First-principles data

When HfZr5CN5 in Cm is calculated with PET-MAD-S 1.6 (machine-learned potential), the heat of formation is -1.9 eV atom⁻¹.
We ran PBE on Cd8TeSe7 in P3m1 and found that its heat of formation is -0.6 eV atom⁻¹.
We ran PET-OMAD-S (machine-learned potential) on CdZn5Te2SSe3 in Cm and found that its heat of formation is -0.6 eV atom⁻¹.
When ScInTa2O8 in Cm is calculated with r2SCAN, the heat of formation is -2.9 eV atom⁻¹.
When SiSn in Imm2 is calculated with LDA (remark: doubtful: it includes the strain energy of another functional's geometry), the heat of formation is 0.2 eV atom⁻¹.
We ran PBE on Mg6SiSn2 in Immm and found that its heat of formation is -0.2 eV atom⁻¹.
We ran PET-OMat-S (machine-learned potential) on In4Sb3As in P-43m and found that its heat of formation is -0.1 eV atom⁻¹.
We ran PBE on SnSi2 in Imm2 and found that its heat of formation is 0.1 eV atom⁻¹.
When LaIn6 in P4/nbm is calculated with r2SCAN (remark: doubtful: it includes the strain energy of another functional's geometry), the heat of formation is -0.4 eV atom⁻¹.
We ran PET-OMat-S (machine-learned potential) on Pd3PtHg2Te6 in C2/m and found that its heat of formation is -0.3 eV atom⁻¹.
When Pt2In3Sn in R3m is calculated with LDA (remark: doubtful: it includes the strain energy of another functional's geometry), the heat of formation is -0.5 eV atom⁻¹.
When HfTi4N5 in I4/m is calculated with MACE-MPA-0 (machine-learned potential), the heat of formation is -1.8 eV atom⁻¹.